Simulation summary

| Compound | Symmetry | System | Functional | Remark | Substitution energy [eV] |
|---|---|---|---|---|---|
| stannite Ag<sub>2</sub>CdSnSe<sub>4</sub> | - | Bi-for-Se substitution, 1/20 substitution | HSE06 hybrid DFT | doubtful: the cell isn't fully relaxed | 1.78 |
| La<sub>3</sub>Ru<sub>2</sub>Sn<sub>7</sub> | P2/m, monoclinic | Ga-for-Sn substitution (site 2 of 4), 1/14 substitution | BEEF-vdW | doubtful: it includes the strain energy of another functional's geometry | 0.09 |
| Ti<sub>2</sub>InN MAX phase | - | Ga-for-In substitution, 1/8 substitution | r2SCAN meta-GGA | - | -0.32 |
| La<sub>4</sub>RhIn | C2/c, monoclinic | Hg-for-In substitution, 1/4 substitution | GGA-PBEsol | - | -0.04 |
| LaRhC<sub>2</sub> | P4<sub>1</sub>, tetragonal | Ni-for-Rh substitution, 1/8 substitution | r2SCAN meta-GGA | - | 0.35 |
| BeHg3Te4 | Amm2 | I substituting for Te (next to 1 Be and 3 Hg), 1 in 16 | BEEF-vdW | doubtful: it includes the strain energy of another functional's geometry | -0.18 |
| YbPt<sub>2</sub> | Fd-3m, cubic | Au-for-Pt substitution, 1/16 substitution | HSE06 hybrid DFT | doubtful: it includes the strain energy of another functional's geometry | 0.69 |
| InGaAlSb<sub>3</sub> | Pm, monoclinic | Pb-for-Al substitution (site 2 of 2), 1/4 substitution | GGA-PBEsol | - | 0.90 |
| In<sub>2</sub>GaAl<sub>3</sub>Sb<sub>6</sub> | P1, triclinic | Pb-for-Al substitution (site 1 of 2), 1/9 substitution | SevenNet-l3i5+D3(BJ) (machine-learned potential) | - | 0.56 |
| Sr2CaInN | P4/mmm | La substituting for Sr, 1 in 16 | MACE-MPA-0 (machine-learned potential) | - | -1.45 |
| MoReSn2S8 | P1 | In substituting for Sn (site 1 of 2), 1 in 6 | optB88-vdW | doubtful: it includes the strain energy of another functional's geometry | -0.24 |
| CrB-type ScSi | Cmcm | Hf substituting for Sc, 1 in 14 | GGA-PBEsol | - | 0.08 |
| Ti<sub>4</sub>Mn<sub>3</sub>Fe | P4/mmm, tetragonal | Zr-for-Ti substitution (next to 8 Mn), 1/16 substitution | r2SCAN meta-GGA | doubtful | 0.76 |
| K<sub>3</sub>ZrNb<sub>2</sub>O<sub>9</sub> | P-3m1, trigonal | Ta-for-Nb substitution, 1/6 substitution | PET-OMAD-S (machine-learned potential) | - | -0.77 |
| YPd<sub>5</sub>Te | P4/mmm, tetragonal | La-for-Y substitution, 1/4 substitution | SevenNet-0 (machine-learned potential) | - | 0.43 |
| Y<sub>3</sub>CuGeS<sub>7</sub> | P6<sub>3</sub>, hexagonal | Se-for-S substitution (site 2 of 3), 1/28 substitution | HSE06 hybrid DFT | - | 0.37 |